DFT results

- α-cristobalite SiO2(101) with 4.9 single silanols per nm², band of the O-H stretch of weakly hydrogen-bonded OH bonded to Si (the higher in wavenumber of 2 such; 2 modes per cell) at the reacting site after the step O-H* + HfCp2Me2 → O-Hf(C5H5)2Me* + CH4, 1.6 nm² cell: DFT (PBEsol) (remark: the product may have lower forms) mean length of the stretching bonds 0.980 Å